* Ru at the Σ5 (001) twist grain boundary in fcc Ir, 1.35 solute atoms per nm²: RPBE (remark: the same calculation in r2SCAN missed its lab check) segregation energy from its most stable site in bulk Ir (negative if bound) (most stable site) -0.04 eV